Formula	Space group	Case	Method	Remark	Surface energy per unit area [J/m^2]
Ag1 Fe1 Pd6	Fm-3m	(1 0 0) surface plane	r2SCAN meta-GGA	-	1.6
Ni4 Pd1	R-3m	(01-18) surface plane	r2SCAN+rVV10	-	2.1
As1 Cd2 Sb1	Pca2<sub>1</sub>	(1 0 0) surface plane	r2SCAN+rVV10	-	0.6
L12 ZrPt<sub>3</sub>	Pm-3m	(2 2 1) surface plane	r2SCAN meta-GGA	-	2.1
Nb3 Zn1	Pm-3n	(3 1 0) surface plane	r2SCAN meta-GGA	-	2.2
Hg1 Sn1 Sr1	P6<sub>3</sub>mc	(10-13) surface plane	r2SCAN+rVV10	-	0.8
Gd1 O4 Ru1	Pc	(1 1 -1) surface plane	r2SCAN meta-GGA	may be polar	0.9
Au1 Dy1 Pt1	P-62m	(30-32) surface plane	r2SCAN meta-GGA	-	1.2
Pd3 S1 V1	Cc	(0 1 1) surface plane	r2SCAN meta-GGA	perhaps lowered by a distortion	0.8
Al2 O4 V1	P4<sub>1</sub>22	(1 1 0) surface plane	r2SCAN+U	-	1.7
Ag1 N1 S1 Zr1	Pmmn	(1 0 1) surface plane	r2SCAN meta-GGA	-	0.7
Mg2 Se4 Sr1	Immm	(1 0 5) surface plane	r2SCAN+rVV10	-	0.5